{"formula": "gaseous NFBr2", "case": "name: dibromofluoroamine", "xc": "ωB97X-D3(BJ)", "harmonic vibrational wavenumber (mode 1 of 6, in increasing order) [cm-1]": 181, "harmonic vibrational wavenumber (mode 2 of 6, in increasing order) [cm-1]": 300, "harmonic vibrational wavenumber (mode 3 of 6, in increasing order) [cm-1]": 364, "harmonic vibrational wavenumber (mode 4 of 6, in increasing order) [cm-1]": 567, "harmonic vibrational wavenumber (mode 5 of 6, in increasing order) [cm-1]": 725, "harmonic vibrational wavenumber (mode 6 of 6, in increasing order) [cm-1]": 932}
{"formula": "gaseous MoH2⁻", "case": "sextet, anion of: molybdenum dihydride", "xc": "ωB97X-D3(BJ)", "harmonic vibrational wavenumber (mode 1 of 4, in increasing order) [cm-1]": 241, "harmonic vibrational wavenumber (mode 2 of 4, in increasing order) [cm-1]": 242, "harmonic vibrational wavenumber (mode 3 of 4, in increasing order) [cm-1]": 1200, "harmonic vibrational wavenumber (mode 4 of 4, in increasing order) [cm-1]": 1427}